Computed values

## monoclinic Ti15Ga2Sn3 in Cm, monoclinic
DFT-PBE results
magnetic moment per atom: 0.0 μ_B/atom

## triclinic Li2Mg(CO3)2 in P-1, triclinic
PBE0 results
magnetic moment per atom: 0.0 μ_B/atom

## trigonal MnAg11O2 in P-3m1, trigonal
DFT-r2SCAN results
magnetic moment per atom: 0.0 μ_B/atom

## Mg2Zn3Ga in P63/mmc
DFT-r2SCAN results
magnetic moment per atom: 0.0 μ_B/atom

## I-copper tungsten sulfide
r2SCAN+rVV10 results
magnetic moment per atom: 0.0 μ_B/atom

## hexagonal LuIr3 in P63/mmc, hexagonal
DFT-PBE results
magnetic moment per atom: 0.0 μ_B/atom

## monoclinic arsenic trioxide (As2O3) in P21, monoclinic
r2SCAN+D4 results
magnetic moment per atom: 0.0 μ_B/atom

## orthorhombic Cs4SrCdSe4 in I222, orthorhombic
r2SCAN+rVV10 results
magnetic moment per atom: 0.0 μ_B/atom

## SrTiF6 in R-3m
DFT-PBEsol results
magnetic moment per atom: 0.0 μ_B/atom

## tetragonal Co4Rh in I4/m, tetragonal
DFT-r2SCAN results
magnetic moment per atom: 1.7 μ_B/atom

## hexagonal LuPtPb in P-62m, hexagonal
DFT-r2SCAN results
magnetic moment per atom: 0.0 μ_B/atom

## cubic SrEuNb2O6 in Fm-3m, cubic
DFT-r2SCAN results
magnetic moment per atom: 0.7 μ_B/atom

## rhombohedral CuCoO3 in R-3, rhombohedral
DFT-r2SCAN results
magnetic moment per atom: 0.0 μ_B/atom

## orthorhombic Zn4Te3S in Pmn21, orthorhombic
r2SCAN+rVV10 results
magnetic moment per atom: 0.0 μ_B/atom

## orthorhombic YMnFe2Co2 in Imm2, orthorhombic
DFT-r2SCAN results
magnetic moment per atom: 1.9 μ_B/atom

## hexagonal Ti3Pd3BeSi2 in P-62m, hexagonal
DFT-r2SCAN results
magnetic moment per atom: 0.0 μ_B/atom

## trigonal Eu2HIF2 in P-3m1, trigonal
DFT-r2SCAN results
magnetic moment per atom: 2.3 μ_B/atom

## monoclinic BiAsTeSe2 in P21/c, monoclinic
r2SCAN+D4 results
magnetic moment per atom: 0.0 μ_B/atom

## BiSBr in Pnma
HSE06+D3 results
magnetic moment per atom: 0.0 μ_B/atom

## triclinic KSi3AsS5 in P1, triclinic
r2SCAN+rVV10 results
magnetic moment per atom: 0.0 μ_B/atom

## monoclinic K2ZrSnS4 in P2/c, monoclinic
r2SCAN+rVV10 results
magnetic moment per atom: 0.0 μ_B/atom

## tetragonal NbSiS in P4/nmm, tetragonal
r2SCAN+rVV10 results
magnetic moment per atom: 0.0 μ_B/atom

## orthorhombic HfTi2N3Br3 in Pmmn, orthorhombic
r2SCAN+D3 results
magnetic moment per atom: 0.0 μ_B/atom

## NaPF6 in R-3
DFT-HSE06 results
magnetic moment per atom: 0.0 μ_B/atom